Simulation summary

At the PBEsol+U level, MnAl2O4 spinel (Fd-3m) shows an average electron effective mass of 0.37 m0. According to DFT-PBE, ordered Hf0.75Zr0.25O2 (#115) (+2% biaxial strain parallel to (100)) (remark: doubtful) has an average electron effective mass of 1.15 m0. According to DFT-PBEsol, Cs3BrI2 (#123) has an average electron effective mass of 0.29 m0. At the DFT-PBE level, chalcopyrite AgAlTe2 shows an average electron effective mass of 0.10 m0. According to DFT-PBE, CeOS (#216) (remark: doubtful) has an average electron effective mass of 3.05 m0. At the DFT (LDA) level, CaMnF2I2 (#166) (remark: doubtful) shows an average electron effective mass of 2.95 m0. At the DFT-PBE level, PbGeHf2O6 (#123) (remark: doubtful) shows an average electron effective mass of 0.28 m0. According to DFT-r2SCAN, Sc3GaAl2N6 (#38) (+1.2% biaxial strain parallel to (100)) (remark: doubtful) has an average electron effective mass of 0.35 m0.